clean silicon (111) surface with a 2×2 array of adatoms, reaction GeH4(g) → GeH3* + H* (dissociative adsorption; GeH3 goes to the Si adatom and H to the Si rest atom) at an adatom and the nearest rest atom (bare Si and bare Si), surface cell area 1.54 nm² by HSE06-D3(BJ)//r2SCAN+rVV10 (remark: r2SCAN+rVV10 missed its lab check on barriers) → activation barrier from the adsorbed state 0.89 eV, apparent barrier referenced to separated reactants 0.50 eV, reverse barrier 2.61 eV, overall energy barrier (largest rise from any state to a later one) 0.89 eV